Compound & Space group & System & Method & Remark & Result \\
\hline
CdZnS$_{2}$ & P$\bar{4}$m2 & sulfur antisite on the cadmium site & r2SCAN with HSE06 band edges & further charges may be stable & 0–0 transition energy for electron capture starting from charge state +1 1.86 eV; Franck-Condon shift d$_{FC}$ for capture of an electron by a center of charge +1 0.37 eV; ⟨ħω⟩ (e⁻ capture, initial q = +1) 22 meV; S (Huang–Rhys, lower bound) for e⁻ capture at q = +1 16.6; classical CC-diagram barrier to nonradiative electron trapping by a defect of charge +1 1.49 eV; emission maximum assuming radiative electron capture by a center of charge +1 1.49 eV \\
Zn$_{4}$Se$_{3}$S & P$\bar{4}$3m & selenium antisite on the zinc site & r2SCAN with HSE06 band edges & further charges may be stable & zero-phonon energy for hole capture at a centre of charge -2 1.89 eV; relaxation energy for hole capture in charge state -2 0.60 eV; mean energy of the phonons coupled to hole capture by a centre of charge -2 16 meV; Huang–Rhys factor S (lower bound, hole capture, q = -2) 38.5; ΔE$_{b}$ (classical, nonradiative hole capture, q = -2) 0.69 eV; PL peak position for radiative hole capture by the -2 charge state 1.29 eV \\
Te2O3F2 & P-1 & C on O's site, site 2i at 0.01 0.87 0.7 & r2SCAN+rVV10 with HSE06 band edges & further charges may be stable & 0–0 transition energy for electron capture starting from charge state -1 2.43 eV; Franck-Condon shift d$_{FC}$ for capture of an electron by a center of charge -1 1.43 eV; ⟨ħω⟩ (e⁻ capture, initial q = -1) 37 meV; S (Huang–Rhys, lower bound) for e⁻ capture at q = -1 38.2; classical CC-diagram barrier to nonradiative electron trapping by a defect of charge -1 0.17 eV; emission maximum assuming radiative electron capture by a center of charge -1 1.00 eV \\
zircon-type ScAsO4 & I41/amd & Mg on Sc's site & r2SCAN with HSE06 band edges & - & 0–0 transition energy for electron capture starting from charge state 0 4.90 eV; Franck-Condon shift d$_{FC}$ for capture of an electron by a center of charge 0 1.37 eV; ⟨ħω⟩ (e⁻ capture, initial q = 0) 62 meV; S (Huang–Rhys, lower bound) for e⁻ capture at q = 0 22.2; classical CC-diagram barrier to nonradiative electron trapping by a defect of charge 0 2.26 eV; emission maximum assuming radiative electron capture by a center of charge 0 3.52 eV \\